Formula; Symmetry; Case; Functional; Remark; Result
Y₂InCu; P4/mmm; -; LDA; -; "DOS within ~0.4 eV of EF 0.871 states/eV per atom; excess enthalpy over a mechanical mixture of Pm-3m YCu and Pm-3m YIn 73.13 meV/atom"
Sn2GeSi; P3m1; neutral Si-on-Sn antisite (next to 3 Ge and 1 Si), 32-atom cell; TPSS; -; DOS within ~0.4 eV of EF 0.152 states/eV per atom
Li2AuGa; F-43m; -; vdW-DF-cx; -; DOS within ~0.4 eV of EF 0.307 states/eV per atom
CoNi₃Al₄; R-3m; -; PBEsol; -; DOS within ~0.4 eV of EF 0.518 states/eV per atom
TiAl2; I41/amd; -; LDA; -; DOS within ~0.4 eV of EF 0.439 states/eV per atom
Pb₃Si₃N₈; C2; S(N) defect (site 1 of 4), S doping level: 6.25%; r2SCAN; doubtful; DOS within ~0.4 eV of EF 0.111 states/eV per atom
Ag; -; neutral V(Ag) defect, 27-atom supercell; PBEsol; doubtful; DOS within ~0.4 eV of EF 0.249 states/eV per atom
Ti₄VCrC₄; P-1; S(C) defect (next to 2 Cr, 3 Ti and 1 V), on 1 of 12 sublattice sites; r2SCAN; -; DOS within ~0.4 eV of EF 0.554 states/eV per atom
Pd₆AlBBi; P-6; neutral V(Pd) defect (10-fold site), 27-atom supercell; PBEsol; -; DOS within ~0.4 eV of EF 0.353 states/eV per atom
ordered WGe₀.₄Si₁.₆; C2/m; -; WC; -; DOS within ~0.4 eV of EF 0.170 states/eV per atom
SrHfRu₂Si₂; P4mm; neutral V(Hf) defect, 24-atom supercell; revPBE; -; DOS within ~0.4 eV of EF 0.591 states/eV per atom
ZrTa4C5; R-3m; Cl substituting for C (site 2 of 3), 1 in 20; r2SCAN; -; DOS within ~0.4 eV of EF 0.282 states/eV per atom
GeC₃Si₁₂; R3; -; PBE; -; "DOS within ~0.4 eV of EF 0.154 states/eV per atom; excess enthalpy over a mechanical mixture of R-3 GeSi₃ and R-3 CSi₃ 60.42 meV/atom"
NbW₂CN₂; P-6m2; at a (0001) biaxial strain of -2.4%, indices referred to the ordered structure's axes; r2SCAN; -; DOS within ~0.4 eV of EF 0.256 states/eV per atom
ordered W₀.₃₇₅Mo₀.₆₂₅N; P-6m2; S(N) defect (site 4 of 4), S doping level: 12.5%; LDA; -; DOS within ~0.4 eV of EF 0.491 states/eV per atom
Pt₃TeS₃Se₂; Cm; neutral Se(S) defect (site 2 of 3), 27-atom supercell; PBE+D3(BJ); doubtful; DOS within ~0.4 eV of EF 0.242 states/eV per atom
MoReS₂Te₂; Imm2; As(S) defect (next to 2 Mo and 1 Re), on 1 of 8 sublattice sites; r2SCAN; -; DOS within ~0.4 eV of EF 0.443 states/eV per atom
TaWS2Se2; P-6m2; -; PBEsol; -; DOS within ~0.4 eV of EF 0.363 states/eV per atom
Si₃CGe₂; P3m1; -; PBE; -; DOS within ~0.4 eV of EF 0.137 states/eV per atom
ordered SnAs₀.₇₅P₀.₂₅; Pm-3m; Se(P) defect, on 1 of 4 sublattice sites; PBEsol; -; DOS within ~0.4 eV of EF 0.376 states/eV per atom
HfNb₃N₄; Imm2; neutral V(Nb) defect (site 1 of 2), 32-atom supercell; revTPSS; -; DOS within ~0.4 eV of EF 0.274 states/eV per atom
TiN; -; -; PBE; -; DOS within ~0.4 eV of EF 0.412 states/eV per atom
ScMnSi; P-62m; -; PBEsol; -; "DOS within ~0.4 eV of EF 0.628 states/eV per atom; spin polarization near EF -25.26 %; maximum spin magnetic moment on a single atom 2.126 Bohr magnetons"
Mn₈Ru₄SiGe₃; P-43m; -; PBEsol; doubtful; "DOS within ~0.4 eV of EF 0.498 states/eV per atom; maximum spin magnetic moment on a single atom 2.671 Bohr magnetons; excess enthalpy over a mechanical mixture of F-43m Mn₂RuSi and F-43m Mn₂RuGe 1.300 meV/atom"